Computed values

When an O atom (bonded to 1 In and 2 Ga; 3.31 Å from the defect) at an O vacancy (charge +2; the missing O was bonded to 1 In and 2 Ga; nearest metals In at 2.1 Å, Ga at 2.2 Å, Ga at 2.4 Å, Ga at 3.0 Å and Ga at 3.7 Å) in amorphous indium gallium oxide with an atomic In:Ga ratio of 1:2 is calculated with r2SCAN (remark: such values missed their lab check; a learned potential made the glass; includes a lasting rearrangement of the glass), the quadrupole coupling C_Q of ¹⁷O is 4.62 MHz and the field-gradient asymmetry η is 0.39.
When an O atom (bonded to 1 Ga and 3 Zn; 3.73 Å from the defect) at interstitial H (charge -1; as a hydroxyl; nearest metals Zn at 2.5 Å, Zn at 2.5 Å, Zn at 3.3 Å, Zn at 3.4 Å and Zn at 3.6 Å) in amorphous gallium zinc oxide with an atomic Ga:Zn ratio of 1:5 is calculated with LAK on r²SCAN geometries (remark: such values missed their lab check; a learned potential made the glass; it may ionize in a larger cell; metals trap two of the electrons, and in HSE06 such forms are almost never as stable as charge +1), the quadrupole coupling C_Q of ¹⁷O is 2.50 MHz.
We ran HSE06 on r²SCAN geometries on an O atom (bonded to 1 Ga and 3 Zn; 3.98 Å from the defect) at interstitial H (charge -1; as a hydroxyl; nearest metals Ga at 2.3 Å, Ga at 2.5 Å, Ga at 2.5 Å, Zn at 3.0 Å and Zn at 3.5 Å) in amorphous gallium zinc oxide with an atomic Ga:Zn ratio of 1:2 (remark: such values missed their lab check; a learned potential made the glass; metals trap two of the electrons, and in HSE06 such forms are almost never as stable as charge +1) and found that its quadrupole coupling C_Q of ¹⁷O is 3.17 MHz.
When an O atom (bonded to 3 Ga; 3.12 Å from the defect) at interstitial H (charge +1; as a hydroxyl; nearest metals Ga at 2.3 Å, Ga at 2.4 Å, Ga at 2.5 Å, Ga at 2.6 Å and Ga at 3.4 Å) in amorphous Ga-Zn oxide (Ga:Zn = 5:1) is calculated with HSE06 on r²SCAN geometries (remark: such values missed their lab check; a learned potential made the glass; includes a lasting rearrangement of the glass), the quadrupole coupling C_Q of ¹⁷O is 5.42 MHz.
We ran LAK on r²SCAN geometries on an O atom (bonded to 3 Ga at 1.80 to 2.10 Å) in Ga<sub>2</sub>O<sub>3</sub> in the amorphous phase (defect-free quenched configuration #6) (remark: such values missed their lab check; a learned potential made the glass) and found that its quadrupole coupling C_Q of ¹⁷O is 4.63 MHz.
We ran LAK on r²SCAN geometries on an O atom (bonded to 1 In and 2 Ga; to 2 In and 2 Ga without the defect; 2.35 Å from the defect) at an O vacancy (charge +2; the missing O was bonded to 1 In and 2 Ga; nearest metals Ga at 1.9 Å, Ga at 2.1 Å, In at 2.1 Å, In at 3.3 Å and Ga at 3.5 Å) in amorphous multicomponent oxide with In, Ga and Zn cations in a mole ratio of 3:2:1 (remark: such values missed their lab check; a learned potential made the glass; includes a lasting rearrangement of the glass) and found that its quadrupole coupling C_Q of ¹⁷O is 4.51 MHz.
When an O atom (bonded to 3 In and 1 Zn; 3.77 Å from the defect) at interstitial H (charge -1; as a hydroxyl; nearest metals Zn at 2.5 Å, Zn at 2.6 Å, Zn at 2.6 Å, Zn at 2.6 Å and In at 2.7 Å) in amorphous In-Ga-Zn oxide (In:Ga:Zn = 1:1:2) is calculated with LAK on r²SCAN geometries (remark: such values missed their lab check; a learned potential made the glass; it may ionize in a larger cell; metals trap two of the electrons, and in HSE06 such forms are almost never as stable as charge +1; includes a lasting rearrangement of the glass), the quadrupole coupling C_Q of ¹⁷O is 1.69 MHz.
We ran LAK on r²SCAN geometries on an O atom (bonded to 1 In, 1 Ga and 1 Zn; 3.35 Å from the defect) at an O vacancy (charge 0; the missing O was bonded to 1 In, 1 Ga and 2 Zn; nearest metals Ga at 1.6 Å, Zn at 1.7 Å, In at 2.1 Å, Zn at 2.6 Å and Ga at 3.3 Å) in amorphous multicomponent oxide with In, Ga and Zn cations in a mole ratio of 1:1:4 (remark: such values missed their lab check; a learned potential made the glass) and found that its quadrupole coupling C_Q of ¹⁷O is 4.67 MHz.
When an O atom (bonded to 2 Ga and 1 Zn; 3.71 Å from the defect) at interstitial H (charge -1; as H on metal; nearest metals Zn at 1.6 Å, In at 1.9 Å, Zn at 2.5 Å, Ga at 3.5 Å and Ga at 3.5 Å) in InGaZnO<sub>4</sub> in the amorphous phase is calculated with LAK on r²SCAN geometries (remark: such values missed their lab check; a learned potential made the glass; usually not the lowest form at this charge), the quadrupole coupling C_Q of ¹⁷O is -4.15 MHz.
When an O atom (bonded to 1 In, 1 Ga and 1 Zn; 3.34 Å from the defect) at an O vacancy holding one H (charge -1; as H on metal; the missing O was bonded to 1 In and 2 Ga; nearest metals Ga at 1.7 Å, In at 1.8 Å, Ga at 2.1 Å, Ga at 3.0 Å and Ga at 3.5 Å) in amorphous multicomponent oxide with In, Ga and Zn cations in a mole ratio of 2:3:1 is calculated with HSE06 on r²SCAN geometries (remark: such values missed their lab check; a learned potential made the glass; the structure isn't a minimum in HSE06; metals trap two of the electrons, and in HSE06 such forms are almost never as stable as charge +1; includes a lasting rearrangement of the glass), the quadrupole coupling C_Q of ¹⁷O is 4.90 MHz.
When an O atom (bonded to 2 Ga and 1 Zn; 3.22 Å from the defect) at interstitial H (charge -1; as a hydroxyl; nearest metals Zn at 2.5 Å, Zn at 2.6 Å, Zn at 3.0 Å, Ga at 3.0 Å and Zn at 3.2 Å) in amorphous gallium zinc oxide with an atomic Ga:Zn ratio of 1:1 is calculated with HSE06 on r²SCAN geometries (remark: such values missed their lab check; a learned potential made the glass; metals trap two of the electrons), the quadrupole coupling C_Q of ¹⁷O is 4.37 MHz.
When an O atom (bonded to 2 In and 2 Ga at 1.84 to 2.52 Å) in amorphous In-Ga oxide (In:Ga = 1:5) (defect-free, quenched sample 3) is calculated with r²SCAN with semicore states (remark: such values missed their lab check; a learned potential made the glass), the quadrupole coupling C_Q of ¹⁷O is 3.47 MHz.